Calculated properties

rev-vdW-DF2 gives the reaction Co(iPr-amd)2* + O* → Co(CH3CH(CH2)NC(CH3)NCH(CH3)CH3)(iPr-amd)* + OH* on Co(0001) (iPr-amd: N,N'-diisopropylacetamidinate) (remark: this method missed its lab check) an activation barrier with respect to the separately adsorbed reactants of 1.09 eV.
rev-vdW-DF2 gives the reaction N2H4* + Cl* → NH2NH* + HCl* on Ir(111) precovered with 7.8 Cl per nm² (1.03 nm² cell) (remark: this method missed its lab check on clean surfaces' barriers; the layer rearranges into a higher form than its reference, and a lower one may exist; the barrier may be too high, as the path starts above the reactants' lowest state; the search may have missed a lower arrangement of the layer) an activation barrier with respect to the separately adsorbed reactants of 1.12 eV.
optB88-vdW//rev-vdW-DF2 predicts that the reaction Ru(cymene)(tmm)* + O* → Ru(cyclo[C(CH(CH3)2)CHCHC(CH2)CHCH])(tmm)* + OH* on Ru(0001) precovered with 5.0 O per nm² (1.59 nm² cell, cymene: p-cymene, tmm: trimethylenemethane) (remark: the same calculation in rev-vdW-DF2 missed its lab check on clean surfaces' barriers) has an activation barrier with respect to the separately adsorbed reactants of 1.36 eV.
optB88-vdW//rev-vdW-DF2 predicts that the ALD surface step (CH3)3CNH2* + O* → (CH3)3CNH* + OH* on Mo(110) with 10.7 nm⁻² of preadsorbed O (slab area 1.12 × 10⁻¹⁴ cm² per cell) (remark: the same calculation in rev-vdW-DF2 missed its lab check on clean surfaces' barriers; the layer has a lower arrangement that the search missed; the layer rearranges into a higher form than its reference, and a lower one may exist) has an activation barrier with respect to the separately adsorbed reactants of 1.21 eV and a difference in gas-referenced transition-state energy between the covered and clean surfaces (covered − clean) of 0.66 eV.
r²SCAN+rVV10//rev-vdW-DF2 predicts that the reaction CH3C(O)2CHC(CH2)O* + O* → CH3C(O)2CHC(CH)O* + OH* on Rh(100) (remark: the same calculation in rev-vdW-DF2 missed its lab check) has an activation barrier with respect to the separately adsorbed reactants of 1.48 eV.
optB88-vdW//rev-vdW-DF2 gives the reaction Hf(N(CH3)2)3(Cp)* + H* → Hf(N(CH3)2)3* + CpH* on Hf/N-terminated HfN(100) (remark: the same calculation in rev-vdW-DF2 missed its lab check; the path may rise further; only an estimate, as no saddle converged) an activation barrier with respect to the separately adsorbed reactants of 2.84 eV.